Compound & System & Functional & Remark & ΔE$_{seg}$ for the most stable segregation site, bulk W substitutional reference (negative = attractive) [eV] \\
\hline
Mo impurity at the Sigma 3 (112) symmetric tilt boundary about [1-10] in bcc W & one solute per 0.74 nm² of boundary area & r2SCAN & this method missed its lab check & -0.05 \\